Calculations on rhombohedral ordered K0.25Na0.75H (space group R-3m, no. 166) with r²SCAN+rVV10 yield a mass per unit volume of 1.50 g/cm³, an E_hull (compound itself excluded from the hull) of 25 meV/atom and a cohesive energy per atom of 1.99 eV/atom.

With r²SCAN+rVV10, we obtain for tetragonal CaBaAs (space group I4/mmm, no. 139) a ΔHf of -1.2 eV/atom.

With r²SCAN+D4, we obtain for tetragonal PaNS (space group P4/nmm, no. 129) a ΔHf of -2.2 eV/atom.

With r²SCAN+D4, we obtain for monoclinic GaICl4 (space group C2/c, no. 15) a net spin moment of 0.0 μB per atom.

With r²SCAN, we obtain for tetragonal RuTcTi2 (space group P4/mmm, no. 123) an atomic volume of 15 Å³/atom.

With r²SCAN+rVV10, we obtain for Na2SnBi (space group P4/mmm) a smallest principal plasma frequency ħω_p of 4.74 eV, an α_sol (flat surface) of 22 %, a LSPR quality factor −ε′/ε″ (λ = 633 nm) of 5.75, a R at 633 nm of 64 %, a visible light transmittance of a film 10 nm thick of 64 % and a reflectivity difference ΔR between polarisations at λ = 633 nm of 90 points.

With DD-RSH-CAM with spin-orbit coupling, we obtain for RbICl2 (space group P21/c) an offset of the lowest direct gap above the band gap calculated with DD-RSH-CAM of 0.08 eV.

With r²SCAN, we obtain for hexagonal CaNaBO3 (space group P6_3/m, no. 176) a ΔHf of -2.7 eV/atom.

Calculations on orthorhombic BiIBr2 (space group Pnma, no. 62) with r²SCAN+D3 yield a mass per unit volume of 5.39 g/cm³.

With r²SCAN+rVV10, we obtain for tetragonal Ir2SrSi2 (space group I4/mmm, no. 139) an atomic volume of 18 Å³/atom.

With r²SCAN, we obtain for TlInBi (space group Imm2) a net spin moment of 0.0 μB per atom.

Measurements on PbBiO2Br (I4/mmm) find a band gap of 2.47 eV. With HSE06 with spin-orbit coupling, we obtain for PbBiO2Br (space group I4mm) a HSE06 single-axis weight of the spin polarisation at the bottom of the conduction band of 50 %, a HSE06 spin-splitting energy ΔE at the CBM of 91 meV, a HSE06+SOC band gap of 2.38 eV, a valence-band-edge spin splitting calculated with HSE06 of 53 meV, a HSE06 overall share of conduction-band-edge spins along a single axis of 50 % and an offset of the smallest direct gap above the band gap from the HSE06 hybrid functional with spin-orbit interaction of 0.29 eV.

Calculations on Os2Rh (space group Cmcm) (wavelength: 633, thickness: 10) with r²SCAN, from the optical spectrum yield a ħω_p (Drude) of 5.18 eV.

Calculations on tetragonal Al2Pd2Ba (space group I4/mmm, no. 139) with r²SCAN, for the best-conducting or the mean polarisation (remark: above a zero of ε1 at 5.83 eV that is too damped to count) yield an energy of the lowest-lying plasmon mode for the most conducting or the mean polarization of 10.32 eV.

Calculations on monoclinic Pb3CN2S2 (space group C2/m, no. 12) with r²SCAN+rVV10 yield a mass per unit volume of 6.98 g/cm³, an E_hull (compound itself excluded from the hull) of 57 meV/atom and a cohesive energy per atom of 4.39 eV/atom.

Calculations on Lu3Al5C6 (space group P31m) with r²SCAN+rVV10 yield a net spin moment of 0.0 μB per atom.

When LiBaF3 (Pm-3m) is measured, the shear modulus is 45.78 GPa (single crystal, 293 K, Hill average of single-crystal constants, ultrasonic pulse). With r²SCAN, we obtain for LiBaF3 (space group Pm-3m) a shear modulus G of 49 GPa and an elastic modulus of 123 GPa.

With r²SCAN, we obtain for rhombohedral rubidium tantalate (RbTaO3) (space group R3m, no. 160) (remark: without LO-TO splitting) a top zone-centre optical mode of 532 cm-1.

Calculations on hieratite (potassium hexafluorosilicate) with r²SCAN+rVV10 yield a total (electronic + ionic) dielectric constant of 5.

Calculations on Li3BiS3 (space group Pmn21) with r²SCAN+rVV10 yield a net spin moment of 0.0 μB per atom.

With r²SCAN+rVV10, we obtain for rhombohedral strontium metaborate (SrB2O4) (space group R-3, no. 148) a total (electronic + ionic) dielectric constant of 6.

Calculations on hexagonal barium hydride (BaH2) (space group P6_3/mmc, no. 194) with HSE06+D3 yield an ε_inf of 4.10, a lowest zone-center optical phonon frequency of 67 cm-1 and a maximum zone-center phonon frequency with LO-TO splitting of 1060 cm-1.

With PBEsol with the coupling to phonons, we obtain for Tc6CoGe (space group P-6m2) an electronic specific heat coefficient γ of 27.54 mJ/(mol K²).

With HSE06, we obtain for orthorhombic InRbSiO4 (space group Pna2_1, no. 33) a calculated minimum direct band gap of 4.74 eV.

With r²SCAN+rVV10, we obtain for hexagonal Ir3MgB4 (space group P6_3/m, no. 176) a current spin polarization (I_maj − I_min)/(I_maj + I_min) of 0.0 %, an RMS Fermi velocity vF,rms of 3.56 10⁵ m/s, a smallest principal value of the plasma frequency tensor of 2.11 eV, a ρ × λ of 22.0 10⁻¹⁶ Ω m², a (ρλ)_min (best transport axis) of 12.0 10⁻¹⁶ Ω m² and a ρ0λ along the worst transport axis of 37.7 10⁻¹⁶ Ω m².

Calculations on ScNbB4 (space group P6/mmm) with PBEsol yield a bulk resistivity at room temperature of 8 μΩ-cm.

Calculations on rhombohedral K2MgTe2O6 (space group R-3m, no. 166) with r²SCAN yield a ΔHf of -1.7 eV/atom.

Calculations on LaIrI (space group P-3m1) with PBE yield a net spin moment of 0.0 μB per atom.

With time-dependent LDA, we obtain for rhombohedral magnesium hydroxychloride (Mg(OH)Cl) (space group R3m, no. 160) an energy of the dominant peak in the electron energy-loss spectrum from time-dependent DFT of 20.5 eV.

Calculations on trigonal Al2ScSi2 (space group P-3m1, no. 164) with PBEsol yield a ρ(300 K) for 8 nm × 8 nm wire of 19.6 μΩ-cm.

With r²SCAN+rVV10, we obtain for K2Sn3S6 (space group C2/m) an atomic volume of 26 Å³/atom.

Calculations on monoclinic Co2Cd3O6 (space group C2/m, no. 12) with r²SCAN yield a mass per unit volume of 6.92 g/cm³, an E_hull (compound itself excluded from the hull) of 75 meV/atom and a cohesive energy per atom of 3.92 eV/atom.